Calculated properties

When hafnium gallium nitride (Hf₂GaN) (R3m, No. 160) (at p = 10 GPa) is calculated with DFT-LDA, the D(E) averaged from about 0.2 eV below to about 0.2 eV above EF is 0.342 states/eV per atom and the Fermi velocity averaged over the Fermi surface is 5.058 10⁵ m/s. When ScAg2Si2 (I4/mmm) (on the lattice of EuAg2Si2) is calculated with PBEsol+U, the D(E) averaged from about 0.2 eV below to about 0.2 eV above EF is 0.313 states/eV per atom. When zirconium molybdenum telluride (ZrMo₂Te₆) (P3̄1m, No. 162) is calculated with r2SCAN+rVV10, the D(E) averaged from about 0.2 eV below to about 0.2 eV above EF is 0.508 states/eV per atom. We ran HSE12s on iron manganese boride (FeMn₃B₂) (Fmm2, No. 42) and found that its D(E) averaged from about 0.2 eV below to about 0.2 eV above EF is 0.258 states/eV per atom. When HfVS2Te2 (P-6m2) is calculated with HSE, the D(E) averaged from about 0.2 eV below to about 0.2 eV above EF is 0.220 states/eV per atom, the near-EF spin polarization is -33.51 % and the maximum local spin moment is 1.537 Bohr magnetons. When Ta₃Cu₂ intermetallic (I4/mmm, No. 139) (at the lattice parameters of V₃Cu₂) is calculated with GGA-PBEsol, the D(E) averaged from about 0.2 eV below to about 0.2 eV above EF is 0.511 states/eV per atom. When Y₂SbTe (R3̄m, No. 166) is calculated with r2SCAN-L, the D(E) averaged from about 0.2 eV below to about 0.2 eV above EF is 0.417 states/eV per atom and the Fermi velocity averaged over the Fermi surface is 6.343 10⁵ m/s. We ran r²SCAN on Ga₂AgSbSe₂ (I4̄m2, No. 119) and found that its D(E) averaged from about 0.2 eV below to about 0.2 eV above EF is 0.043 states/eV per atom. We ran HISS on WNi6Sn (P4/mmm) and found that its D(E) averaged from about 0.2 eV below to about 0.2 eV above EF is 0.486 states/eV per atom. We ran r²SCAN on GaInSbP (P4/nmm, No. 129) (at the lattice parameters of InGaSbAs) (remark: doubtful) and found that its D(E) averaged from about 0.2 eV below to about 0.2 eV above EF is 0.341 states/eV per atom. We ran vdW-DF-cx on lanthanum dibromide (R3m, No. 160) (remark: doubtful: the average over energy may be far from the value at the Fermi level itself, and can even change the other way) and found that its D(E) averaged from about 0.2 eV below to about 0.2 eV above EF is 1.418 states/eV per atom. When Ga3AsBi2 (P3m1) is calculated with r²SCAN, the D(E) averaged from about 0.2 eV below to about 0.2 eV above EF is 0.078 states/eV per atom. When Y3Sb2Te (P-3m1) is calculated with GGA-PBEsol, the D(E) averaged from about 0.2 eV below to about 0.2 eV above EF is 0.300 states/eV per atom, the polycrystalline shear modulus in the Voigt-Reuss-Hill approximation is 38.01 GPa, the E_VRH is 95.47 GPa, the single-crystal elastic constant C11 is 113.8 GPa, the single-crystal elastic constant C12 is 33.28 GPa and the single-crystal elastic constant C13 is 49.31 GPa. We ran HSE on NbWAu₂ intermetallic (Pmmm, No. 47) (at the lattice parameters of NbWIr₂) and found that its D(E) averaged from about 0.2 eV below to about 0.2 eV above EF is 0.649 states/eV per atom and its Fermi velocity averaged over the Fermi surface is 4.701 10⁵ m/s. When LaYCu₂ intermetallic (P4/mmm, No. 123) is calculated with GGA-PBEsol, the D(E) averaged from about 0.2 eV below to about 0.2 eV above EF is 0.863 states/eV per atom, the polycrystalline shear modulus in the Voigt-Reuss-Hill approximation is 24.60 GPa, the E_VRH is 65.91 GPa, the single-crystal elastic constant C11 is 90.46 GPa, the single-crystal elastic constant C12 is 55.30 GPa and the single-crystal elastic constant C13 is 55.99 GPa. We ran SCAN on TiIrCoAl intermetallic (F4̄3m, No. 216) and found that its D(E) averaged from about 0.2 eV below to about 0.2 eV above EF is 0.247 states/eV per atom, its Fermi velocity averaged over the Fermi surface is 5.020 10⁵ m/s, its near-EF spin polarization is 99.98 % and its maximum local spin moment is 1.330 Bohr magnetons. We ran GGA-PBEsol on SrSbAs (Cmcm) (on the lattice of SrBiAs) (remark: doubtful) and found that its D(E) averaged from about 0.2 eV below to about 0.2 eV above EF is 0.329 states/eV per atom. When calcium ruthenium boride (CaRu₃B₂) (P6/mmm, No. 191) is calculated with SCAN, the D(E) averaged from about 0.2 eV below to about 0.2 eV above EF is 0.964 states/eV per atom. We ran SCAN on ScRh3 (Pm-3m) and found that its D(E) averaged from about 0.2 eV below to about 0.2 eV above EF is 0.859 states/eV per atom and its Fermi velocity averaged over the Fermi surface is 4.236 10⁵ m/s. When Mg₃Ga intermetallic (Pm3̄m, No. 221) is calculated with r²SCAN, the D(E) averaged from about 0.2 eV below to about 0.2 eV above EF is 0.362 states/eV per atom, the Fermi velocity averaged over the Fermi surface is 10.47 10⁵ m/s, the polycrystalline shear modulus in the Voigt-Reuss-Hill approximation is 26.33 GPa, the E_VRH is 66.80 GPa, the single-crystal elastic constant C11 is 77.03 GPa and the single-crystal elastic constant C12 is 33.68 GPa. When Pt₅In intermetallic (P6̄2m, No. 189) is calculated with r2SCAN-L, the D(E) averaged from about 0.2 eV below to about 0.2 eV above EF is 1.090 states/eV per atom. When calcium ruthenium phosphide (CaRu₂P₂) (I4/mmm, No. 139) is calculated with DFT-LDA, the D(E) averaged from about 0.2 eV below to about 0.2 eV above EF is 0.280 states/eV per atom. When tungsten cobalt germanide (WCoGe) (P6₃mc, No. 186) is calculated with optB86b-vdW, the D(E) averaged from about 0.2 eV below to about 0.2 eV above EF is 0.958 states/eV per atom. We ran GGA-PBEsol on MoNi₃Zn₂ intermetallic (P4/mmm, No. 123) and found that its D(E) averaged from about 0.2 eV below to about 0.2 eV above EF is 0.556 states/eV per atom, its polycrystalline shear modulus in the Voigt-Reuss-Hill approximation is 89.74 GPa, its E_VRH is 233.8 GPa, its single-crystal elastic constant C11 is 332.9 GPa, its single-crystal elastic constant C12 is 108.2 GPa and its single-crystal elastic constant C13 is 165.3 GPa. We ran DFT-LDA on zincblende SnGe (+1.5% equibiaxial strain in (001)) and found that its D(E) averaged from about 0.2 eV below to about 0.2 eV above EF is 0.054 states/eV per atom, its E_strained − E_unstrained is 3.047 meV/atom and its direction-averaged in-plane stress σip (positive for tension) is 1.232 GPa. We ran mBEEF on zirconium tantalum carbide (ZrTaC) (R3m, No. 160) (at the lattice parameters of TiTaC) and found that its D(E) averaged from about 0.2 eV below to about 0.2 eV above EF is 0.576 states/eV per atom, its Fermi velocity averaged over the Fermi surface is 4.412 10⁵ m/s, its direction-averaged ωp is 5.208 eV, its intraband plasma energy for polarisation parallel to the basal plane is 5.026 eV, its Drude plasma frequency for light polarized along c is 5.553 eV and its direction-averaged ρλ is 9.782 10⁻¹⁶ Ω m². When MoLaNAs (P4/nmm, No. 129) (at the lattice parameters of LaRuNAs) is calculated with HSE, the D(E) averaged from about 0.2 eV below to about 0.2 eV above EF is 0.434 states/eV per atom. When lanthanum zirconium copper antimonide (LaZrCu₂Sb₂) (P3̄m1, No. 164) (at the lattice parameters of LaZrPd₂Sb₂) is calculated with AM05, the D(E) averaged from about 0.2 eV below to about 0.2 eV above EF is 0.494 states/eV per atom. We ran rev-vdW-DF2 on strontium indium oxide (Sr₃InO) (Pm3̄m, No. 221) (+2% biaxial strain in (001), no Poisson relaxation) and found that its D(E) averaged from about 0.2 eV below to about 0.2 eV above EF is 0.931 states/eV per atom, its E_strained − E_unstrained is 5.505 meV/atom and its direction-averaged in-plane stress σip (positive for tension) is 1.549 GPa. We ran DFT-LDA on In2B3AsBi4 (R3m) and found that its D(E) averaged from about 0.2 eV below to about 0.2 eV above EF is 0.390 states/eV per atom. When Sc₂HfAu intermetallic (P4/mmm, No. 123) is calculated with OFR2, the D(E) averaged from about 0.2 eV below to about 0.2 eV above EF is 1.092 states/eV per atom and the Fermi velocity averaged over the Fermi surface is 2.659 10⁵ m/s. We ran optB88-vdW on NiIr₂ intermetallic (P3̄m1, No. 164) (at the lattice parameters of RuIr₂) and found that its D(E) averaged from about 0.2 eV below to about 0.2 eV above EF is 1.477 states/eV per atom, its Fermi velocity averaged over the Fermi surface is 3.551 10⁵ m/s, its near-EF spin polarization is -21.22 % and its maximum local spin moment is 0.402 Bohr magnetons.